Simulation summary

amorphous indium gallium zinc oxide with an atomic ratio of In:Ga:Zn = 2:3:1, O atom (bonded to 1 In, 1 Ga and 2 Zn; 3.95 Å from the defect) at an O vacancy with one H 2.5 Å away (charge -1; as H on metal; the missing O was bonded to 2 Ga and 1 Zn; the metals nearest to the vacant site are Ga at 1.4 Å, Zn at 1.6 Å, Ga at 2.9 Å, Ga at 3.4 Å and Zn at 3.4 Å) by LAK on r2SCAN geometries (remark: such values missed their lab check; a learned potential made the glass; metals trap two of the electrons, and in HSE06 such forms are almost never as stable as charge +1) => quadrupole coupling C_Q of ¹⁷O -3.11 MHz
amorphous In-Ga-Zn oxide (In:Ga:Zn = 1:4:1), O atom (bonded to 3 Ga and 1 Zn; to 2 Ga and 1 Zn without the defect; 3.21 Å from the defect) at interstitial H (charge +1; as a hydroxyl; nearest metals Ga at 2.3 Å, Ga at 2.4 Å, Ga at 2.7 Å, Ga at 3.0 Å and Ga at 3.0 Å) by r2SCAN meta-GGA (remark: such values missed their lab check; a learned potential made the glass) => quadrupole coupling C_Q of ¹⁷O -3.42 MHz, field-gradient asymmetry η 0.33
amorphous Ga-Zn oxide (Ga:Zn = 1:1), O atom (bonded to 2 Ga and 2 Zn at 1.88 to 2.22 Å), defect-free, quenched sample 4 by HSE06 on r2SCAN geometries (remark: such values missed their lab check; a learned potential made the glass) => quadrupole coupling C_Q of ¹⁷O -3.28 MHz
amorphous indium gallium zinc oxide with an atomic ratio of In:Ga:Zn = 1:2:1, O atom (neighbours Ga at 1.84 Å (which has 4 O), Ga at 1.89 Å (4 O), Zn at 2.01 Å (4 O); H at 2.19 Å; 2.19 Å from the defect) at interstitial H (charge -1; as H on metal; nearest metals In at 1.7 Å, Ga at 1.8 Å, Ga at 2.5 Å, Zn at 3.1 Å and Ga at 3.4 Å) by LAK on r2SCAN geometries (remark: such values missed their lab check; a learned potential made the glass; usually not the lowest form at this charge; includes a lasting rearrangement of the glass) => quadrupole coupling C_Q of ¹⁷O -4.55 MHz, field-gradient asymmetry η 0.56
amorphous indium gallium zinc oxide with an atomic ratio of In:Ga:Zn = 2:1:3, O atom (bonded to 1 In and 2 Zn; 2.74 Å from the defect) at interstitial H (charge +1; as a hydroxyl; nearest metals Zn at 2.4 Å, Zn at 2.5 Å, Zn at 2.6 Å, Ga at 2.9 Å and Zn at 3.2 Å) by LAK on r2SCAN geometries (remark: such values missed their lab check; a learned potential made the glass; includes a lasting rearrangement of the glass) => quadrupole coupling C_Q of ¹⁷O 3.28 MHz
amorphous indium gallium zinc oxide with an atomic ratio of In:Ga:Zn = 3:1:2, O atom (bonded to 3 In and 1 Zn; 3.17 Å from the defect) at an O vacancy holding one H (charge +1; as H on metal; the missing O was bonded to 1 In and 2 Zn; nearest metals Zn at 1.9 Å, Zn at 2.0 Å, In at 2.1 Å, In at 3.3 Å and Ga at 3.4 Å) by LAK on r2SCAN geometries (remark: such values missed their lab check; a learned potential made the glass) => quadrupole coupling C_Q of ¹⁷O 2.13 MHz
amorphous indium gallium oxide with an atomic In:Ga ratio of 1:5, O atom (bonded to 1 In and 2 Ga; 3.67 Å from the defect) at an O vacancy (charge +2; the missing O was bonded to 3 Ga; nearest metals Ga at 1.8 Å, Ga at 2.0 Å, Ga at 2.3 Å, Ga at 2.5 Å and Ga at 3.2 Å) by LAK on r2SCAN geometries (remark: such values missed their lab check; a learned potential made the glass; includes a lasting rearrangement of the glass) => quadrupole coupling C_Q of ¹⁷O 3.94 MHz
amorphous indium gallium zinc oxide with an atomic ratio of In:Ga:Zn = 1:3:2, O atom (bonded to 2 Ga and 2 Zn; 2.97 Å from the defect) at an O vacancy holding one H (charge +1; as H on metal; the missing O was bonded to 2 Ga and 1 Zn; nearest metals Ga at 1.8 Å, Zn at 2.0 Å, Ga at 2.8 Å, Zn at 3.3 Å and Ga at 3.5 Å) by r2SCAN meta-GGA (remark: such values missed their lab check; a learned potential made the glass; includes a lasting rearrangement of the glass) => quadrupole coupling C_Q of ¹⁷O -2.19 MHz, field-gradient asymmetry η 0.80
amorphous indium gallium zinc oxide with an atomic ratio of In:Ga:Zn = 3:1:1, O atom (bonded to 3 In at 2.03 to 2.11 Å), sample 8, generated by quenching, no defect introduced by HSE06 on r2SCAN geometries (remark: such values missed their lab check; a learned potential made the glass) => quadrupole coupling C_Q of ¹⁷O 5.55 MHz
amorphous gallium zinc oxide with an atomic Ga:Zn ratio of 5:1, O atom (bonded to 2 Ga and 1 Zn at 1.86 to 1.93 Å), sample 7, generated by quenching, no defect introduced by HSE06 on r2SCAN geometries (remark: such values missed their lab check; a learned potential made the glass) => quadrupole coupling C_Q of ¹⁷O 5.69 MHz
amorphous Ga2O3, O atom (bonded to 4 Ga; 3.60 Å from the defect) at interstitial H (charge -1; as a hydroxyl; nearest metals Ga at 2.4 Å, Ga at 2.5 Å, Ga at 2.7 Å, Ga at 3.3 Å and Ga at 3.3 Å) by LAK on r2SCAN geometries (remark: such values missed their lab check; a learned potential made the glass; metals trap two of the electrons; includes a lasting rearrangement of the glass) => quadrupole coupling C_Q of ¹⁷O 3.11 MHz
amorphous In-Ga oxide (In:Ga = 1:2), O atom (bonded to 2 In and 1 Ga; 3.84 Å from the defect) at interstitial H (charge -1; as a hydroxyl; nearest metals Ga at 2.5 Å, In at 2.7 Å, Ga at 3.1 Å, In at 3.2 Å and Ga at 3.2 Å) by LAK on r2SCAN geometries (remark: such values missed their lab check; a learned potential made the glass; the structure isn't a minimum in HSE06; metals trap two of the electrons, and in HSE06 such forms are almost never as stable as charge +1; includes a lasting rearrangement of the glass) => quadrupole coupling C_Q of ¹⁷O 5.21 MHz
amorphous gallium zinc oxide with an atomic Ga:Zn ratio of 1:2, O atom (bonded to 4 Zn; 3.51 Å from the defect) at an O vacancy (charge +2; the missing O was bonded to 2 Ga and 1 Zn; nearest metals Zn at 2.8 Å, Ga at 2.9 Å, Ga at 3.0 Å, Zn at 3.0 Å and Ga at 3.3 Å) by r2SCAN meta-GGA (remark: such values missed their lab check; a learned potential made the glass; includes a lasting rearrangement of the glass; the sign means little, as η is near 1) => quadrupole coupling C_Q of ¹⁷O 2.59 MHz, field-gradient asymmetry η 0.97
amorphous gallium zinc oxide with an atomic Ga:Zn ratio of 1:5, O atom (bonded to 1 Ga and 2 Zn; 1.61 Å from the defect) at interstitial H (charge +1; as a hydroxyl; nearest metals Ga at 2.4 Å, Zn at 2.4 Å, Zn at 2.5 Å, Ga at 2.6 Å and Zn at 2.7 Å) by HSE06 on r2SCAN geometries (remark: such values missed their lab check; a learned potential made the glass) => quadrupole coupling C_Q of ¹⁷O 3.62 MHz
amorphous In-Zn oxide (In:Zn = 1:5), O atom (bonded to 3 In and 1 Zn; 3.67 Å from the defect) at an O vacancy holding one H (charge -1; as H on metal; the missing O was bonded to 1 In and 3 Zn; nearest metals Zn at 1.8 Å, Zn at 2.0 Å, Zn at 2.2 Å, In at 2.7 Å and Zn at 3.0 Å) by LAK on r2SCAN geometries (remark: such values missed their lab check; a learned potential made the glass; it may ionize in a larger cell; metals trap two of the electrons, and in HSE06 such forms are almost never as stable as charge +1; includes a lasting rearrangement of the glass) => quadrupole coupling C_Q of ¹⁷O -2.12 MHz
amorphous Ga-Zn oxide (Ga:Zn = 2:1), O atom (bonded to 2 Ga and 1 Zn; 3.90 Å from the defect) at interstitial H (charge -1; as H on metal; nearest metals Ga at 1.7 Å, Zn at 1.8 Å, Ga at 2.2 Å, Zn at 3.0 Å and Ga at 3.1 Å) by r2SCAN meta-GGA (remark: such values missed their lab check; a learned potential made the glass; usually not the lowest form at this charge; the sign means little, as η is near 1) => quadrupole coupling C_Q of ¹⁷O -4.58 MHz, field-gradient asymmetry η 0.94
amorphous In-Ga-Zn oxide (In:Ga:Zn = 2:1:1), O atom (bonded to 4 In; 3.51 Å from the defect) at an O vacancy (charge +2; the missing O was bonded to 1 In and 2 Ga; nearest metals Ga at 1.7 Å, Ga at 2.2 Å, In at 2.3 Å, Zn at 3.1 Å and In at 3.3 Å) by LAK on r2SCAN geometries (remark: such values missed their lab check; a learned potential made the glass; includes a lasting rearrangement of the glass) => quadrupole coupling C_Q of ¹⁷O 2.27 MHz
amorphous In-Zn oxide (In:Zn = 1:1), O atom (bonded to 2 In and 1 Zn; 1.52 Å from the defect) at interstitial H (charge +1; as a hydroxyl; nearest metals Zn at 2.5 Å, In at 2.6 Å, In at 2.6 Å, In at 2.7 Å and In at 3.1 Å) by LAK on r2SCAN geometries (remark: such values missed their lab check; a learned potential made the glass; includes a lasting rearrangement of the glass) => quadrupole coupling C_Q of ¹⁷O 2.74 MHz
amorphous indium zinc oxide with an atomic In:Zn ratio of 5:1, O atom (bonded to 4 In at 2.10 to 2.18 Å), sample 5, generated by quenching, no defect introduced by r2SCAN meta-GGA (remark: such values missed their lab check; a learned potential made the glass) => quadrupole coupling C_Q of ¹⁷O -2.20 MHz, field-gradient asymmetry η 0.79
amorphous indium gallium zinc oxide with an atomic ratio of In:Ga:Zn = 2:1:2, O atom (bonded to 3 In; 3.48 Å from the defect) at an O vacancy holding one H (charge -1; as H on metal; the missing O was bonded to 1 In, 1 Ga and 1 Zn; nearest metals Ga at 1.5 Å, Zn at 1.9 Å, In at 2.0 Å, Zn at 3.4 Å and Zn at 3.7 Å) by LAK on r2SCAN geometries (remark: such values missed their lab check; a learned potential made the glass; it may ionize in a larger cell; metals trap two of the electrons, and in HSE06 such forms are almost never as stable as charge +1) => quadrupole coupling C_Q of ¹⁷O 3.43 MHz
In₂O₃ with an amorphous structure, O atom (bonded to 3 In; 3.07 Å from the defect) at an O vacancy with one H 2.6 Å away (charge -1; as H on metal; the missing O was bonded to 4 In; the metals nearest to the vacant site are In at 1.8 Å, In at 2.1 Å, In at 2.3 Å, In at 3.0 Å and In at 3.9 Å) by HSE06 on r2SCAN geometries (remark: such values missed their lab check; a learned potential made the glass; it may ionize in a larger cell; metals trap two of the electrons, and in HSE06 such forms are almost never as stable as charge +1) => quadrupole coupling C_Q of ¹⁷O 5.45 MHz
amorphous indium gallium zinc oxide with an atomic ratio of In:Ga:Zn = 1:3:6, O atom (bonded to 1 In and 2 Ga; 3.27 Å from the defect) at an O vacancy (charge 0; the missing O was bonded to 1 Ga and 3 Zn; nearest metals Zn at 1.7 Å, Zn at 1.7 Å, Zn at 1.9 Å, Ga at 2.1 Å and Ga at 3.3 Å) by HSE06 on r2SCAN geometries (remark: such values missed their lab check; a learned potential made the glass) => quadrupole coupling C_Q of ¹⁷O 4.45 MHz
amorphous In-Ga oxide (In:Ga = 1:1), O atom (bonded to 2 In and 1 Ga; 3.81 Å from the defect) at interstitial H (charge -1; as H on metal; nearest metals Ga at 1.5 Å, Ga at 2.6 Å, Ga at 2.9 Å, In at 2.9 Å and Ga at 3.0 Å) by LAK on r2SCAN geometries (remark: such values missed their lab check; a learned potential made the glass; usually not the lowest form at this charge; includes a lasting rearrangement of the glass) => quadrupole coupling C_Q of ¹⁷O -4.30 MHz
amorphous indium gallium zinc oxide with an atomic ratio of In:Ga:Zn = 10:1:1, O atom (bonded to 3 In and 1 Zn at 2.06 to 2.19 Å), sample 5, generated by quenching, no defect introduced by HSE06 on r2SCAN geometries (remark: such values missed their lab check; a learned potential made the glass; the sign means little, as η is near 1) => quadrupole coupling C_Q of ¹⁷O -2.75 MHz